[r2SCAN + Kubo-Greenwood on PBEsol geometries] Ni1 Si1 (Pnma, orthorhombic), C atoms randomly occupying interstitial sites, 3.1 per 100 host sites, initial site from a DFT search, static lattice, directionally averaged (remark: not checked against measurements; the interstitials may not be on their most stable site; another site could change it twofold or more): residual resistivity = 73.2 μΩ cm, residual resistivity per defect concentration = 23 μΩ cm per % of sites
[r2SCAN+rVV10] vacancy-compensated Ca-doped Pca2₁ Hf0.5Zr0.5O2, Ca on 3.12% of cation sites and vacancies on 1.56% of O sites, (001) film with εxx = εyy = +3% in the film plane, one quasirandom Zr16Hf15CaO63 supercell, monodomain, index 1 for the long axis, index 3 for the polarization direction relative to fluorite (remark: not checked against measurements): piezoelectric constant d33,f of a clamped film (along its normal) = -7.76 pm/V
[HISS] Ga1 In1 O4 Zn1 (P2/m, monoclinic), point defect V_Ga, cation-ordered cell, M = 1 μB at charge -2, M = 0 μB at charge -3 (remark: one charge is never the lowest (negative U); the same atoms are lower as another defect; such values missed their lab check): relaxation energy (charge -2, from the geometry of charge -3) = 1.27 eV, Huang Rhys factor (charge -2, from the geometry of charge -3) = 50, effective phonon energy (charge -2, along the -2/-3 configuration coordinate) = 22 meV, relaxation energy (charge -3, from the geometry of charge -2) = 1.50 eV, Huang Rhys factor (charge -3, from the geometry of charge -2) = 44, effective phonon energy (charge -3, along the -2/-3 configuration coordinate) = 30 meV
[PBEsol + Landauer transport] metal-to-metal interface of fcc Ir(001) with an interfacial Cl dose of 6.8 × 10¹⁴ at/cm², stack given from the bottom upwards, close-packed rows aligned (remark: the same calculation in r2SCAN missed its lab check on sharp joins of pure metals; an idealized interface; a lower structure may exist): specific resistance = 1.22 fΩ m², mean electron reflection probability = 71.4 %, Landauer conductance per area = 0.5830 ×10¹⁵ S/m²
[PBE0-D3(BJ)/SMD//B3LYP-D4 with 12 explicit outer waters] acid ionization [Sn(HO2)(OH)3(H2O)2](aq) ⇌ H⁺(aq) + [Sn(HO2)(OH)4(H2O)]⁻(aq), ligand, in any protonation state: peroxide (remark: the same calculation in ωB97M-V/SMD missed its lab check; the method's mean absolute error on like measurements is 2.2 log units): pKa at 25 °C = 3.6
[r2SCAN+rVV10] a free-standing (110) film of 8 cation layers cut from monoclinic (P21/c) ZrO2, with 1 × (O replaced by NH) on each face per 39 Å² cell (remark: not checked against measurements; sensitive to the arrangement of H; the k-mesh can miss a band edge): electron affinity (from the bulk band edge, mean of both faces) = 1.68 eV
[r²SCAN] β-Si3N4, C_N–B_Si center, charge +1, C1 symmetry, local vibrational mode: the 2nd highest of 3 (remark: may lie within the host's longitudinal optical band): harmonic wavenumber = 1134 cm-1, harmonic wavenumber (¹⁰B in place of ¹¹B at the defect's B) = 1156 cm-1
[rev-vdW-DF2//r2SCAN+rVV10] clean (100) surface of TiN, reaction [C6H6N]* + Ru(dmbd)(CO)3 → [C6H6N]Ru(dmbd)(CO)2* + CO (Ru(dmbd)(CO)3 = tricarbonyl(2,3-dimethylbutadiene)ruthenium) at a full inhibitor layer of aniline (bound by aniline → C6H6N* + ½ H2; 4.5 per nm²), 1.78 nm² surface unit cell (remark: not checked against measurements; from a constrained structure, not a true saddle): transition-state energy (relative to the separated reactants) = 4.72 eV
[HSE06-D3//r2SCAN+rVV10] Cl2 adsorbed on Ge(100)-(2×1), with one Cl on each dimer atom, coverage 0.78 per nm², reacted: split into 2 × Cl (on Ge), 1 Cl-Cl bond opened (remark: not checked against measurements; other products may be lower): reactive adsorption energy from the gas (negative if exothermic) = -1.60 eV
[transition-state theory on rev-vdW-DF2 on r2SCAN+rVV10 geometries] 7 at.% F-doped silica glass (SiOF) modeled as Si36F8O68, one H2O molecule (remark: not checked against measurements; the glass is a bond-switching model; uncertain by an order of magnitude or more; a real film may be far more permeable; in some cells one of the path's saddles is unconfirmed, so the barrier may be too low): log10 of the permeability in mol/(m s Pa) (dilute gas, 200 °C, median over 5 cells) = -16.4, log10 of the permeability in mol/(m s Pa) (dilute gas, 400 °C, median over 5 cells) = -15.9, log10 of the permeability in mol/(m s Pa) (dilute gas, 900 °C, median over 5 cells) = -15.3
[GGA-PBEsol] OH-terminated α-cristobalite SiO2(101) with 4.9 single Si-OH groups per nm², band of the O-H stretch of hydrogen-bonded OH bonded to Si (the lower in wavenumber of 2 such; one mode per cell) at the reacting site after the step O-H* + Mo(NtBu)2(NMe2)2 → O-Mo(NtBu)2(NMe2)* + HNMe2, 1.6 nm² supercell (remark: the product may have lower forms): mean length of the stretching bonds = 1.023 Å
[rev-vdW-DF2] SiH4 adsorbed on Ru(0001) precovered with 11.8 Si per nm², 1.02 nm² cell (remark: an adsorbed state may be short-lived; the layer has a lower arrangement that the search missed): longest Si-H bond length within the adsorbate = 1.50 Å
[PBE0-D3(BJ)] gaseous MoO(NEtMe)4: Mo-O distance (centre to ligand) = 1.683 Å, shortest Mo-N distance (centre to ligand) = 1.965 Å, longest Mo-N distance (centre to ligand) = 2.019 Å, intrinsic atomic orbital charge on the central Mo = 1.56 e, Bader charge on the central Mo = 2.49 e
[r2SCAN+rVV10] clean (10-10) surface of GaN following HCl adsorption to a coverage of 4.1 molecules/nm², surface unit cell of 0.99 nm²: number of broken back bonds in the cell = 0.0
[PBE0-D3(BJ)/SMD//B3LYP-D4 with no outer waters] the aqueous equilibrium [Fe(H2O)6]²⁺ + C2H4NO2⁻ ⇌ [Fe(C2H4NO2)(H2O)4]⁺ + 2 H2O, ligand, in any protonation state: glycinate (remark: the same calculation in ωB97M-V/SMD missed its lab check; the method's mean absolute error on like measurements is 8.8 log units): log10 of the binding constant at 25 °C = 13.1
[ωB97M-V//ωB97X-D3(BJ)] the gas-phase dissociative ionization e⁻ + ZrClBr → ZrCl + Br⁺ + 2 e⁻ (remark: not checked against measurements; a ground state's spin is unsure): thermochemical threshold energy at 0 K = 16.33 eV
[HSE06] gold adatom on free-standing single-layer 1T-HfSe2 (remark: a charge is only barely stable; such values missed their lab check): transition level above valence band (0/-1) = 1.30 eV, transition level below conduction band (0/-1) = 0.07 eV, transition level relative to the vacuum level (0/-1) = -4.84 eV
[LC-ωPBE-D3(BJ)/SMD//B3LYP-D4] the aqueous cleavage of the Si-O bond of Si(OSiH3)(OH)2-OSiH3 (a cluster model of SiO2) by acetic acid, 3 further explicit waters, etchant at 1 mol/L, associative path (remark: this method missed its lab check): Gibbs energy barrier at 25 °C (largest rise from the reactants or any minimum reached first) = 82.8 kJ/mol, log10 of the Eyring rate per bond in s⁻¹ (25 °C, 1 mol/L of etchant) = -1.7
[HSE06 on r2SCAN+rVV10 geometries] N-doped m-HfO2 (P21/c), 3.12% of anion sites substituted, with 1.56% compensating O vacancies, sharing the in-plane lattice of the polar phase's (111) film at -2% biaxial strain, in the orientation where its own energy is lowest, Hf32O61N2 computational cell (remark: not checked against measurements; the monoclinic phase is strongly distorted): calculated band gap (counting any defect levels) = 4.83 eV
[optB88-vdW//rev-vdW-DF2] *SiFI → *SiI + *F on t-MoSi2(112) (tetragonal phase, Si-terminated) (remark: not checked against measurements; the surface itself rearranges): reaction energy (each species adsorbed separately) = -0.22 eV
[PBE0-D3(BJ)//ωB97X-D3(BJ)] gas-phase dissociative electron attachment e⁻ + (SiMe2OMe)2O → (CH3)2SiOSi(CH3)2OCH3⁻ + OCH3, parent molecule: 1,3-dimethoxytetramethyldisiloxane (remark: not checked against measurements): thermochemical threshold energy at 0 K = 3.93 eV
[ωB97M-V//r2SCAN+rVV10] a-HfO2 surface, F surface density 6.7 nm⁻², reaction Hf* + 4 F* + TMEDA(g) → Hf vacancy + HfF4(TMEDA)(g) (TMEDA = tetramethylethylenediamine) at a top Hf atom (originally bonded to 5 F and 1 O), surface unit cell of 1.19 nm² (remark: not checked against measurements; one patch of a glass that a learned potential made; the surface is metastable, as it has a lower form): overall reaction energy per atom removed = 2.29 eV
[GGA-PBEsol] Co (P63/mmc, hexagonal), (0001) cleavage through a layer of substitutional Pd on Co sites, 4.78 Pd atoms/nm² (1 per 4 primitive surface cells), charge-neutral supercell, cleaved between atomic layers 1.98 Å apart: rigid separation energy (at a rigid opening of 2.2 Å) = 4.418 J/m², rigid separation energy (rigidly separated, far apart) = 4.734 J/m²
[r²SCAN] amorphous In-Ga oxide (In:Ga = 2:1), 22 O atoms (those within 4 Å of the defect) at an O vacancy holding one H (charge +1; as H on metal; the missing O was bonded to 1 In and 2 Ga; nearest metals Ga at 2.1 Å, Ga at 2.5 Å, In at 3.1 Å, Ga at 3.2 Å and Ga at 3.6 Å) (remark: not checked against measurements; a learned potential made the glass; without the cell's charged background, about 0.2 eV higher per unit of positive charge): mean initial-state O 1s binding-energy shift (relative to the same atoms without the defect) = 0.17 eV
[a mean-field microkinetic model on RPBE//rev-vdW-DF2 (worse than guessing on published processes)] thermal ALD of Mo on Mo(110) from MoI4, then H2O, doses: 10 Pa for 2 s then 100 Pa for 10 s, with 5 s purges (remark: this model missed its lab check; saturation is unsure, as dense layers rebuild the surface; no growth of Mo; that may be false, as this functional puts deposition too far uphill): net Mo growth per cycle (100 °C) = 0.0054 atoms/nm²
[HSE06 on r2SCAN geometries] amorphous Ga-Zn oxide (Ga:Zn = 2:1), O atom (bonded to 3 Ga and 1 Zn; 2.94 Å from the defect) at an O vacancy holding one H (charge +1; as H on metal; the missing O was bonded to 2 Ga and 2 Zn; nearest metals Ga at 1.8 Å, Zn at 2.1 Å, Ga at 2.4 Å, Zn at 2.6 Å and Ga at 3.4 Å) (remark: such values missed their lab check; a learned potential made the glass): quadrupole coupling C_Q of ¹⁷O = -3.11 MHz
[r²SCAN] Ca1 Si1 (Cmcm, orthorhombic), point defect Ca_i (remark: this method missed its lab check on diffusion in compounds; a lower path may exist; uses lower magnetic states in which it wasn't relaxed): migration barrier (along b) = 1.44 eV, activation energy of diffusion, formation plus migration (along b, stoichiometric crystal at 300 °C) = 5.30 eV
[LAK + defect scattering theory] Co1 Si1 (P213, cubic), point defect Zr_Si (remark: not checked against measurements; only the initial slope, as a whole at.% may add far less): residual resistivity in the dilute limit = 254 μΩ cm per at.%
[r2SCAN+rVV10 on r2SCAN geometries] interstitial Na in PSG, P/Si = 0.125, charge state q = +1, arithmetic mean over cells (remark: not checked against measurements; the glass is a bond-switching model): barrier to migrate 10 Å from its lowest site = 0.92 eV
[PBE0-D3(BJ)] the gas-phase reaction AlMeCl2(py) → AlMeCl2 + pyridine, py: pyridine: Al-N distance to the leaving ligand in the reactant = 2.010 Å, total Wiberg-Mayer bond order to the leaving ligand = 0.43, relaxed force constant of the bond that breaks = 137 N/m, Bader charge on the leaving ligand in the reactant = 0.02 e, electronic dissociation energy to unrelaxed fragments = 191 kJ/mol
[ωB97M-V/C-PCM//B3LYP-D4 with no outer waters and a literature proton hydration energy] the aqueous equilibrium C7H5O3⁻ ⇌ C7H4O3²⁻ + H⁺, ligand, in any protonation state: salicylate (remark: the same calculation in ωB97M-V/SMD missed its lab check): pKa at 25 °C = 24.8
[ωB97X-D3(BJ)] gaseous MoCp(CO)⁻, quintet, anion of: carbonyl(cyclopentadienyl)molybdenum (remark: a ground state's spin is unsure): shortest Mo-C distance (center to ligand) = 1.938 Å, longest Mo-C distance (center to ligand) = 2.444 Å, C-Mo-Cp angle = 154 degrees